With DD-PBE0 on HSE06 geometries, we obtain for the Ga–Y complex (Ga_Al–Y_Al) in alpha-Al2O3 (charge +1, spin 1/2, about C1 symmetry, nucleus: Al with 6 O at 1.83 to 1.95 Å, 1.93 Å from the atom with the most spin) a quadrupole coupling constant CQ(²⁷Al) of 3.54 MHz and a spin density integrated over the atom's Voronoi cell of -0.004 electrons. Calculations on Zr on Al's site next to a vacancy of N in wurtzite AlN (space group P63mc) (charge -1, spin 1/2, about Cs symmetry, nucleus: Al with 3 N at 1.92 to 1.95 Å, 2.85 Å from the atom with the most spin, mean of 2 alike) with DFT-HSE06 yield a quadrupole coupling constant CQ(²⁷Al) of -4.83 MHz, a η of 0.33, a spin density integrated over the atom's Voronoi cell of 0.143 electrons, a s-projected spin magnetization within the atom's PAW sphere of 0.021 electrons, a p-projected spin magnetization within the atom's PAW sphere of 0.029 electrons and an atomic d spin population ρd (PAW sphere) of 0.005 electrons. With PBEsol on HSE06 geometries, we obtain for Al on Zr's site next to W on Hf's site in HfZrO4 (space group Pc) (polar orthorhombic phase, Hf and Zr in alternate (001) planes, charge -3, spin 1, about C1 symmetry, nucleus: Al with 6 O at 1.83 to 2.09 Å, part of the defect, 3.66 Å from the atom with the most spin) a quadrupole coupling constant CQ(²⁷Al) of -6.11 MHz and a spin density integrated over the atom's Voronoi cell of 0.010 electrons.